Calculated properties

When Cu18O17(O2) (P1, #1) is calculated with r²SCAN+U+rVV10, the formation energy from the elements is -0.74 eV/atom.
When BaSc19As13S7 (Pmmm, #47) is calculated with r2SCAN, the formation energy from the elements is -1.78 eV/atom.
When the mercury zinc beryllium telluride HgZn2BeTe4 (I-42m, #121) is calculated with r²SCAN+rVV10, the formation energy from the elements is -0.42 eV/atom.
When the osmium zinc aluminum silicide Os4ZnAl6Si (P1, #1) is calculated with r2SCAN, the formation energy from the elements is -0.51 eV/atom.
We ran r²SCAN+U on MnFeSnSb2(PO4)6 (R3, #146) and found that its formation energy from the elements is -2.19 eV/atom.
We ran r2SCAN on the Hf-Ti-Al compound Hf2Ti19Al39 (Pmmm, #47) and found that its formation energy from the elements is -0.45 eV/atom.
When the gallium aluminum oxide GaAl3O6 (P2_1, #4) is calculated with r2SCAN, the formation energy from the elements is -2.90 eV/atom.
We ran r2SCAN on the Sc-Re-Os compound Sc2Re3Os (P6_3/mmc, #194) and found that its formation energy from the elements is -0.40 eV/atom.
When Sc7In3S12 (C2/m) is calculated with r²SCAN+rVV10, the formation energy from the elements is -1.83 eV/atom.
When Zr5C3N2 (R-3m, #166) is calculated with r2SCAN, the formation energy from the elements is -1.43 eV/atom.
We ran r²SCAN+U on CuAl3O6 (Cm) and found that its formation energy from the elements is -2.62 eV/atom.
When Bi4GeTe7 (P-3m1, #164) is calculated with r²SCAN+rVV10, the formation energy from the elements is -0.23 eV/atom. In experiments on Bi4GeTe7 (P-3m1), the formation enthalpy is -191 kJ/mol, or -0.165 eV/atom.